First-principles data

zinc-blende GeSi, lanthanum atom occupying a silicon lattice site, Δμ at the growth limit of lowest defect ΔHf by r2SCAN with HSE06 band edges (remark: further charges may be stable) => formation energy in the +1 charge state with the Fermi level at the valence band maximum 3.73 eV
Sr₃InRhO₆ (R3̄c), iron atom occupying a rhodium lattice site, Δμ at the growth limit of lowest defect ΔHf by r2SCAN with HSE06 band edges => formation energy in the -1 charge state with the Fermi level at the valence band maximum 3.11 eV
Mg2(SeO3)F2 (Pnma), F on O's site, site 4c at 0.16 0.25 0.1, in the growth that favours it most by r2SCAN with HSE06 band edges => formation energy in the 0 charge state with the Fermi level at the valence band maximum 1.22 eV
Sr₃P₆O₆N₈ (P3̄), antisite oxygen on the nitrogen sublattice, 6g site (0.03, 0.33, 0.39), chemical potentials set by the decomposition products by r2SCAN with HSE06 band edges => formation energy in the +1 charge state with the Fermi level at the valence band maximum -1.42 eV, formation energy in the 0 charge state with the Fermi level at the valence band maximum 2.62 eV, formation energy in the -1 charge state with the Fermi level at the valence band maximum 5.55 eV
Ba2Sn3O8 (C2/m), interstitial Ba, in the growth that favours it most by r2SCAN with HSE06 band edges (remark: further charges may be stable) => formation energy in the +2 charge state with the Fermi level at the valence band maximum -1.85 eV
BiSnSbO6 (P-31c), Sn on Sb's site, in the growth that favours it most by r2SCAN with HSE06 band edges => formation energy in the -1 charge state with the Fermi level at the valence band maximum 1.87 eV
Sn3TeSe8 (R-3m), interstitial Te, in the growth that favours it most by r2SCAN+rVV10 with HSE06 band edges (remark: further charges may be stable) => formation energy in the +2 charge state with the Fermi level at the valence band maximum 0.49 eV, formation energy in the +1 charge state with the Fermi level at the valence band maximum 0.74 eV, formation energy in the 0 charge state with the Fermi level at the valence band maximum 1.04 eV
V₂O₅ (Pnma), niobium atom occupying a vanadium lattice site, 4c site (0.37, 0.25, 0.02), in equilibrium with the host's decomposition products by r2SCAN+rVV10 with HSE06 band edges => formation energy in the 0 charge state with the Fermi level at the valence band maximum 0.87 eV
cubic BaSnO₃, barium self-interstitial, Δμ at the growth limit of lowest defect ΔHf by r2SCAN with HSE06 band edges (remark: further charges may be stable) => formation energy in the +2 charge state with the Fermi level at the valence band maximum 3.29 eV, formation energy in the +1 charge state with the Fermi level at the valence band maximum 5.76 eV, formation energy in the 0 charge state with the Fermi level at the valence band maximum 8.27 eV
ZnInGaO4 (R3m), Mn on Ga's site, in the growth that favours it most by r2SCAN with HSE06 band edges (remark: further charges may be stable) => formation energy in the +4 charge state with the Fermi level at the valence band maximum -0.75 eV, formation energy in the +1 charge state with the Fermi level at the valence band maximum -1.09 eV, formation energy in the 0 charge state with the Fermi level at the valence band maximum -0.02 eV
BaSr₃O₄ (Cmmm), potassium atom occupying a barium lattice site, Δμ at the growth limit of lowest defect ΔHf by r2SCAN with HSE06 band edges => formation energy in the 0 charge state with the Fermi level at the valence band maximum 0.72 eV
Ba₈In₈O₁₉ (Cm), chlorine atom occupying an oxygen lattice site, Wyckoff site 4b, x = 0.28, y = 0.39, z = 0.22, growth conditions minimizing the defect formation energy by r2SCAN with HSE06 band edges (remark: further charges may be stable) => formation energy in the +1 charge state with the Fermi level at the valence band maximum -0.44 eV